DFT results

Formula	Space group	Functional	Result
LaNi3Y	Cmcm	r2SCAN	principal EFG component V_zz at the La site -7.39 ×10²¹ V/m²; asymmetry parameter η of the La EFG tensor 0.03; absolute value of eQV_zz/h at the lanthanum nucleus 36.8 MHz; maximum lanthanum nuclear quadrupole resonance (NQR) frequency 7.89 MHz; principal EFG component V_zz at the Y site -3.63 ×10²¹ V/m²; asymmetry parameter η of the Y EFG tensor 0.34
AgAl4Pd3Y2	P-4m2	r2SCAN	average volume per atom 18.7 Å³/atom